HSE06+D3(BJ) predicts that an O dangling bond with two Al back bonds close to the interface of amorphous Al2O3 on monolayer WSe2 (a-Al2O3 side of interface 1, d = 1.5 Å) (remark: one site in one model) has a total spin moment in charge state -1 of 0.00 μB, a nearest-neighbour distance of the O atom (O–Al), q = -1 of 1.68 Å and an IAO partial charge on O (charge state -1) of -0.96 e.